In2PAs (P-4m2), -1% biaxial strain in the (100) plane | DFT-LDA | lattice constant c: 5.870 Å | density: 5.403 g/cm³ | mean distance to the nearest neighbour: 2.543 Å | shortest distance from In to its first shell of neighbours: 2.526 Å | longest distance from In to its first shell of neighbours: 2.591 Å | strain normal to the (100) plane: 0.746 %
RuV2NbO8 (Cm) | GGA-PBE | density of states within about 0.4 eV of the Fermi level: 0.331 states/eV per atom | spin polarisation near the Fermi level: 50.89 % | largest spin moment on one atom: 0.801 μB
In2Ga2P2SbAs (Cm) | DFT-LDA (remark: doubtful: it includes the strain energy of another functional's geometry) | energy of formation: -0.19 eV/atom
B3NP2 (P3m1), -0.75% uniaxial deformation along [11-20] | PET-OMAD-S (machine-learned potential) | volume: 9.6 Å³/atom